First-principles data

## Ba7B16O31 [P1]
DFT-r2SCAN results
optical dielectric constant: 2.63
lowest zone-centre optical mode frequency: 8 cm^-1
highest phonon frequency at Γ with the non-analytical term correction: 1580 cm^-1

## AcBiI [Cmcm, orthorhombic]
r2SCAN+rVV10 results
ΔH_f: -1.4 eV atom⁻¹

## CsIO2F2 [Pca21, orthorhombic]
r2SCAN, of the electrons alone, at long wavelengths results
double refraction: 0.045
n: 1.650

## CaPt2Zn2 [I4/mmm, tetragonal]
r2SCAN, for the best-conducting or the mean polarisation results
lowest plasmon energy for the most conductive or the average polarisation: 6.89 eV